PET-MAD-S 1.6 (machine-learned potential) gives tetragonal germanium oxide (at p = 9 GPa) (remark: without LO-TO splitting) a highest phonon wavenumber at q = 0 (without LO–TO splitting) of 888 cm⁻¹. When GeO2 (rutile, P42/mnm) at ambient pressure is measured, the highest zone-centre phonon is 870 cm⁻¹ (B2g Raman).